{"compound": "Ru2Co3Ni3", "space_group": "P4mm", "method": "DFT-PBEsol", "mass density [g/cm3]": 10.39, "average distance from each atom to its closest neighbor [angstrom]": 2.488, "lattice parameter a [angstrom]": 3.539, "unit cell dimension c [angstrom]": 7.082, "⟨d⟩ from the Ru site to its 12 NNs [angstrom]": 2.503}
{"compound": "VMnP2S6", "space_group": "C2", "method": "r2SCAN+rVV10", "electron effective mass [m0]": 1.00}
{"compound": "Sn3SiO8", "space_group": "Immm", "system": "+2.25% biaxial strain in the (001) plane, other dimensions held", "method": "revPBE", "theoretical direct gap Eg,dir [eV]": 1.065}
{"compound": "NbMoAl10", "space_group": "P312", "method": "PET-OMat-S (machine-learned potential)", "volume per atom [Å3/atom]": 15.8}
{"compound": "MgCd2ZnTe4", "space_group": "I-4", "system": "+1% biaxial strain parallel to (001)", "method": "DFT-PBE", "lattice parameter a [angstrom]": 6.544, "unit cell dimension c [angstrom]": 12.79, "mass density [g/cm3]": 5.000, "average distance from each atom to its closest neighbor [angstrom]": 2.755, "minimum distance from Mg to its nearest neighbors [angstrom]": 2.817, "longest Mg bond length in the first coordination shell [angstrom]": 2.817}
{"compound": "Pb4IBr7", "space_group": "Cm", "method": "DFT-PBE", "remark": "doubtful: it includes the strain energy of another functional's geometry", "ΔHf [eV atom⁻¹]": -0.99}
{"compound": "ScInN2", "space_group": "R-3m", "method": "LAK", "remark": "doubtful: it includes the strain energy of another functional's geometry", "ΔHf [eV atom⁻¹]": -1.00}
{"compound": "GeSiO4", "space_group": "Cmmm", "system": "+3.38% [001]/[100] shear strain", "method": "DFT-r2SCAN", "lowest optical-branch frequency at the BZ center (negative for an imaginary mode) [1/cm]": 193.7}
{"compound": "SiC", "space_group": "P3m1", "system": "+3% biaxial strain in the (10-10) plane", "method": "DFT (LDA)", "theoretical bandgap [eV]": 1.34, "observed": "unstrained SiC (6H): band gap = 3.03 eV (indirect; same value listed for 0 K and room temperature)"}
{"compound": "cubic SrTiO3", "space_group": "Pm-3m", "method": "GW (G₀W₀@PBE)", "theoretical bandgap [eV]": 3.31, "observed": "band gap = 3.2 eV (bulk)"}
{"compound": "Sc5Ga2N7", "space_group": "R-3m", "method": "DFT-PBE", "electron effective mass [m0]": 0.39}
{"compound": "orthorhombic MgSiN2", "space_group": "Pna21", "method": "DFT-PBEsol", "electron effective mass [m0]": 0.35}